DFT results

NiPd3Si4 [P21/m, monoclinic] by r2SCAN => ρ_calc 7.22 g/cm3, formation energy with respect to competing phases 36 meV atom⁻¹, cohesive energy (E_coh) 4.93 eV/atom, DOS at the Fermi level 0.27 per eV per atom
6H-Ba4Ta2O9 [P63/m, hexagonal] by SCAN => ρ_calc 6.64 g/cm3
TaVO5 [C2/c, monoclinic] by r2SCAN+U => ρ_calc 5.17 g/cm3, formation energy with respect to competing phases 31 meV atom⁻¹
Sm2OSe2 [P21/c, monoclinic] by r2SCAN+rVV10 => ρ_calc 7.11 g/cm3, formation energy with respect to competing phases 10 meV atom⁻¹
CaGa2H2 [P-3m1] by r2SCAN => ρ_calc 4.23 g/cm3, formation energy with respect to competing phases -30 meV atom⁻¹, cohesive energy (E_coh) 2.93 eV/atom, DOS at the Fermi level 0.04 per eV per atom
RhBiSb [P21/c] by r2SCAN+rVV10 => ρ_calc 10.32 g/cm3, formation energy with respect to competing phases -11 meV atom⁻¹, cohesive energy (E_coh) 4.07 eV/atom, DOS at the Fermi level 0.09 per eV per atom
TmNiSi2 [Cmcm, orthorhombic] by r2SCAN => ρ_calc 7.54 g/cm3, formation energy with respect to competing phases -27 meV atom⁻¹, DOS at the Fermi level 0.32 per eV per atom
In8Tc(PF6)7F6 [P-1, triclinic] by HSEsol => ρ_calc 3.48 g/cm3, formation energy with respect to competing phases 87 meV atom⁻¹
TiCo4Ge3 [P4/mmm, tetragonal] by r2SCAN => ρ_calc 8.56 g/cm3, formation energy with respect to competing phases 118 meV atom⁻¹, cohesive energy (E_coh) 4.59 eV/atom, DOS at the Fermi level 0.23 per eV per atom
KBiClF3 [Pbca] by r2SCAN => ρ_calc 4.95 g/cm3, formation energy with respect to competing phases 26 meV atom⁻¹, cohesive energy (E_coh) 3.65 eV/atom
Pt2ZnAl [P4/mmm, tetragonal] by r2SCAN => ρ_calc 14.05 g/cm3, formation energy with respect to competing phases 16 meV atom⁻¹, cohesive energy (E_coh) 4.97 eV/atom, DOS at the Fermi level 0.22 per eV per atom
diaspore (aluminum oxide hydroxide) [Pnma, orthorhombic] by r2SCAN+rVV10 => ρ_calc 3.41 g/cm3, formation energy with respect to competing phases -22 meV atom⁻¹, cohesive energy (E_coh) 5.49 eV/atom; vs expt.: density = 3.4 g/cm³ (diaspore)
Sr23MgHf4O32 [Cmmm] by r2SCAN => ρ_calc 5.29 g/cm3, formation energy with respect to competing phases 52 meV atom⁻¹, cohesive energy (E_coh) 5.80 eV/atom
3R-Ta2CS2 [R-3m] by optB86b-vdW => ρ_calc 9.17 g/cm3, formation energy with respect to competing phases -45 meV atom⁻¹, DOS at the Fermi level 0.28 per eV per atom
NiTi4S8 [C2/m, monoclinic] by r2SCAN => ρ_calc 3.67 g/cm3, formation energy with respect to competing phases -2 meV atom⁻¹, cohesive energy (E_coh) 5.04 eV/atom, DOS at the Fermi level 0.33 per eV per atom
Bi2CoTcO6 [C2/c, monoclinic] by r2SCAN+U => ρ_calc 8.72 g/cm3, formation energy with respect to competing phases 19 meV atom⁻¹
Ca2NiGe2 [C2/m, monoclinic] by r2SCAN => ρ_calc 4.57 g/cm3, formation energy with respect to competing phases 17 meV atom⁻¹, cohesive energy (E_coh) 3.95 eV/atom, DOS at the Fermi level 0.44 per eV per atom
MgMo2O4 [Fd-3m] by r2SCAN+U+rVV10 => ρ_calc 5.54 g/cm3, formation energy with respect to competing phases 6 meV atom⁻¹
NbNiOs [P63/mmc, hexagonal] by r2SCAN => ρ_calc 13.60 g/cm3, formation energy with respect to competing phases -62 meV atom⁻¹, cohesive energy (E_coh) 6.66 eV/atom, DOS at the Fermi level 0.42 per eV per atom
Cd4OS3 [Pmn21, orthorhombic] by r2SCAN+rVV10 => ρ_calc 5.20 g/cm3, formation energy with respect to competing phases 43 meV atom⁻¹, cohesive energy (E_coh) 3.03 eV/atom
La5Ir2O12 [C2/m, monoclinic] by r2SCAN => ρ_calc 7.20 g/cm3, formation energy with respect to competing phases -24 meV atom⁻¹, cohesive energy (E_coh) 6.39 eV/atom
In4(P2S6)3 [P21/c, monoclinic] by r2SCAN+rVV10 => ρ_calc 3.23 g/cm3, formation energy with respect to competing phases -48 meV atom⁻¹, cohesive energy (E_coh) 3.61 eV/atom; vs expt.: density = 3.24 g/cm³ (low-temperature monoclinic, single crystal)
MgCo2Mn2O8 [Imm2] by r2SCAN+U => ρ_calc 4.77 g/cm3, formation energy with respect to competing phases 31 meV atom⁻¹
4H-SiC [P63mc] by r2SCAN => ρ_calc 3.22 g/cm3, formation energy with respect to competing phases -299 meV atom⁻¹, cohesive energy (E_coh) 6.44 eV/atom; vs expt.: density = 3.2 g/cm³ (4H); SiC (zincblende, F-43m): cohesive energy = 6.15 eV per atom